Simulation summary

Formula  Symmetry  System  Method  Remark  Result
ZrGaAl2  P4/mmm  -  DFT-HSE06  -  wavenumber of the lowest-lying optical phonon at the Brillouin zone centre (negative if imaginary) 137.8 cm-1
Al$_6$Te$_2$Se$_3$S  P3m1  +2% biaxial strain in the (0001) plane  r2SCAN+D3(BJ)  -  cell volume per atom 27 Å3/atom
C$_8$H$_6$O$_2$  P2$_1$/c  -  r2SCAN+D4  -  m$_e$* 2.90 m₀
CaSc$_2$FeS$_6$  R$\bar{3}$  -  DFT-PBEsol  -  cell volume per atom 20 Å3/atom
Sc$_2$CdGa$_2$  P4/mbm  -  DFT-PBEsol  -  cell volume per atom 19 Å3/atom
alpha-AlH$_3$  -  at 10 GPa  DFT-r2SCAN  -  m$_e$* 0.35 m₀
LiGaSTe  Cc  -  PET-MAD-S 1.6 (machine-learned potential)  -  K$_0$ 37 GPa
Gd3NbO7  C2221  at 10 GPa  SevenNet-l3i5 (machine-learned potential)  -  cell volume per atom 13 Å3/atom
Sc$_6$HfZr  Pmm2  -  DFT-HSE06  -  computed bandgap energy 0.0 eV
Cs2NiF6  Fm-3m  -  DFT-r2SCAN  -  hole effective mass (harmonic mean over directions) 4.191 m₀
Co$_3$Pt$_2$  P$\bar{3}$m1  -  DFT-PBEsol  -  maximum local spin moment 1.866 μ_B
Sc3O  P6322  +1% biaxial strain in the (0001) plane  v2-sregTM  -  density of states within about 0.2 eV of the Fermi energy 1.376 states/eV per atom
RbScGaF$_7$  Immm  -  DFT-r2SCAN  -  median of the energy distribution of optical transitions 14.06 eV; E − E(Amm2 ordering) -13.27 meV/atom
Mn$_7$Si  Fm$\bar{3}$m  -  TM  doubtful  magnetic moment per atom 1.8 Bohr magnetons per atom
Ag5GaAs  P4/mmm  -  TPSS  -  formation energy from the elements 0.1 eV atom⁻¹
Zr$_4$RuPd  P4/mmm  -  DFT-PBEsol  -  computed bandgap energy 0.0 eV